Simulation summary

V-substituted ZnO (P63mc, Zn-site dopant fraction 1.39%, dopant density 5.9×10²⁰ cm⁻³), periodic array of neutral dopants, at the undoped r2SCAN lattice, no spin-orbit coupling by LAK on r2SCAN geometries (remark: not checked against measurements) -> mean energy of the minority-spin V d level in the conduction band (above the valence band edge) 4.70 eV, bottom of the minority-spin V d level in the conduction band (above the valence band edge) 4.37 eV, top of the minority-spin V d level in the conduction band (above the valence band edge) 4.95 eV, filling of the minority-spin V d level in the conduction band 0.0 %, share on V of the minority-spin V d level in the conduction band 62 %
SiGe (F-43m) with V on 6.25% of the Si sites (1.5×10²¹ cm⁻³), ordered alloy, periodic array of neutral dopants, at the undoped r2SCAN lattice, no spin-orbit coupling by r2SCAN (remark: not checked against measurements) -> mean energy of the minority-spin V d level in the conduction band (above the valence band edge) 2.43 eV, bottom of the minority-spin V d level in the conduction band (above the valence band edge) 1.34 eV, top of the minority-spin V d level in the conduction band (above the valence band edge) 3.72 eV, filling of the minority-spin V d level in the conduction band 0.0 %, share on V of the minority-spin V d level in the conduction band 42 %